Calculated properties

When an O atom (bonded to 1 Ga and 2 Zn; to 1 Ga and 3 Zn without the defect; 3.96 Å from the defect) at an O vacancy holding one H (charge +1; as H on metal; the missing O was bonded to 1 In, 1 Ga and 2 Zn; nearest metals Ga at 1.9 Å, Zn at 2.3 Å, Zn at 2.4 Å, In at 2.5 Å and Zn at 3.2 Å) in amorphous-phase InGaZnO4 is calculated with r²SCAN (remark: not checked against measurements; a learned potential made the glass; without the cell's charged background, about 0.2 eV higher per unit of positive charge; with the core hole its sign may differ), the initial-state contribution to the O 1s binding energy shift from the average over O atoms in the defect-free film is -0.08 eV and the initial-state ΔBE(O 1s) vs. the same atom without the defect is -0.54 eV.